First-principles data

| Compound | Space group | System | Method | Remark | Result |
|---|---|---|---|---|---|
| GeSi3 | C2 | - | DFT (LDA) | - | theoretical ε(lowest unoccupied) − ε(highest occupied) 0.000 eV |
| (11-20) AlAsCa surface | P3m1 | 9.9 Å thin film | DFT (r2SCAN) | - | CBM depth below vacuum 3.30 eV |
| lead zirconate titanate 50/50 (Pb2ZrTiO6) | Pmm2 | substitutional bismuth impurity at the lead site, with 12.5% bismuth | DFT (PBEsol) | doubtful: the moment doesn't fit the electron count, so bands are partly filled on this k-mesh | net spin magnetization integrated over the cell 0.700 μB; largest atomic spin magnetic moment 0.177 μB |
| I2SSb2Se | Pmc2_1 | - | PET-OMat-S+D3(BJ) (machine-learned potential) | - | formation enthalpy -0.51 eV atom⁻¹ |
| TaNbAsP | Imm2 | (010) surface, 5.2 Å film | PW91 | - | near-Fermi-level density of states (DOS, window half-width ≈ 0.2 eV) 0.984 states/eV per atom |
| NbS4Sb | P-6m2 | substitutional bromine impurity at the sulfur site (next to 3 Sb), 1 out of 16 | r²SCAN+D3(BJ)-ATM+SOC | doubtful | near-Fermi-level density of states (DOS, window half-width ≈ 0.4 eV) 0.494 states/eV per atom |
| magnesium telluride (MgTe) | F-43m | - | RPBE | - | CBM effective mass 0.18 m0 |
| half-Heusler LiZnAs | F-43m | - | PET-OMAD-S (machine-learned potential) | - | Voigt–Reuss–Hill shear modulus 41.41 GPa; Young's modulus E in the Hill approximation 100.2 GPa; second-order elastic constant C11 103.2 GPa; second-order elastic constant C12 34.68 GPa; second-order elastic constant C44 46.98 GPa; Poisson's ratio from the Hill-averaged bulk and shear moduli 0.210 |